Calculated properties

formula; space group; system; method; remark; result
wurtzite ZnO; P63mc; vacancy of O next to a vacancy of Zn, charge +1, spin 1/2, about C1 symmetry, nucleus: Zn with 4 O at 1.93 to 2.00 Å, 2.0 Å from the atom with the most spin, the lower in isotropic coupling's size of 2 such; HSE06; -; "zinc-67 nuclear quadrupole coupling constant (NQCC) 17.4 MHz; EFG asymmetry parameter η 0.48; net unpaired spin inside the atomic Voronoi polyhedron 0.005 electrons; s-orbital spin population in the atom's PAW sphere -0.004 electrons; atomic p spin population ρp (PAW sphere) -0.006 electrons; d-orbital spin population in the atom's PAW sphere 0.015 electrons"
monoclinic InGaZnO₄ (indium gallium zinc oxide); P2/m, #10; Al-vacancy pair (Al_Ga–V_Ga), Ga and Zn ordered in rows, charge -2, spin 1/2, about Cs symmetry, nucleus: Zn with 5 O at 1.99 to 2.08 Å, 2.08 Å from the atom with the most spin, mean of 2 alike; HSE06; the sign means little, as η is near 1; "zinc-67 nuclear quadrupole coupling constant (NQCC) -20.5 MHz; EFG asymmetry parameter η 0.92"